Simulation summary

According to r2SCAN meta-GGA, VBr3(111) surface (space group Fddd) (remark: on (111), O next to V, H to Br) has a DFT-r2SCAN energy of side-by-side H2O dissociation products of -0.01 eV.
According to r2SCAN meta-GGA, Ni5Pt10CuZn3Al(11-3) surface (space group Pm) (remark: on the first side of (11−3), O next to Al and Ni, H to Ni and Pt) has a DFT-r2SCAN energy of side-by-side H2O dissociation products of -1.14 eV.
According to r2SCAN meta-GGA, the (001) surface of alpha-Sr2VO4 (space group I4/mmm) (remark: on (001), O next to Sr, H to O) has a DFT-r2SCAN energy of side-by-side H2O dissociation products of -1.26 eV.
At the r2SCAN meta-GGA level, Ti3Au2C2(0001) surface (space group P63mc) (remark: on the second side of (0001), O next to Au, H to Au and Ti) shows a DFT-r2SCAN energy of side-by-side H2O dissociation products of 1.06 eV.